First-principles data

crystal & space group & system & theory & remark & result & experiment \\
\hline
tetragonal hafnia & - & - & DFT (LDA) & - & static dielectric constant 45.4 & HfO2 (phase not stated): static permittivity = 25 (bulk value) \\
Ti$_{3}$NbN$_{4}$ & P4/mmm & +2.4% uniaxial strain along [110] & DFT-PBE & - & mean transverse strain -0.392 % & - \\
ordered In$_{0.5}$Al$_{0.5}$N & R3m & at 6 GPa & PET-OMat-S (machine-learned potential) & - & volume 12.8 Å³ per atom & - \\
HfTaNbC$_{3}$ & P3m1 & - & DFT-PBEsol & - & density of states within about 0.2 eV of the Fermi level 0.281 states/eV per atom & - \\
MgCu$_{3}$O$_{4}$ & P$\bar{4}$3m & at 4 GPa & MS2 & - & density of states within about 0.2 eV of the Fermi level 0.527 states/eV per atom; spin polarisation near the Fermi level -88.66 %; largest spin moment on one atom 0.643 μB & - \\
Mg$_{2}$GeCoO$_{4}$ & R3m & - & SevenNet-l3i5 (machine-learned potential) & without LO-TO splitting & highest zone-center phonon frequency 610 cm⁻¹ & - \\
InGaSeTe & P$\bar{6}$m2 & - & PBE+D3(BJ) & - & volume 29.7 Å³ per atom & - \\
InAlB$_{2}$N$_{4}$ & Pm & - & HSE06@PBE & - & calculated smallest direct gap 2.169 eV & - \\
MnCo$_{6}$Pt & P4/mmm & - & PET-OMat-S (machine-learned potential) & without LO-TO splitting & highest zone-center phonon frequency 245 cm⁻¹ & - \\
Zr2MoN3 & Immm & at 12 GPa & DFT-PBEsol & - & density of states within about 0.2 eV of the Fermi level 0.401 states/eV per atom & - \\
PbSrHf$_{2}$O$_{6}$ & Pmm2 & - & DFT-PBEsol & doubtful & hole mass (harmonic mean over directions) 1.727 m_e & - \\
Nb2AsP & Imm2 & - & rSCAN & doubtful: it includes the strain energy of another functional's geometry & formation energy -0.96 eV per atom & - \\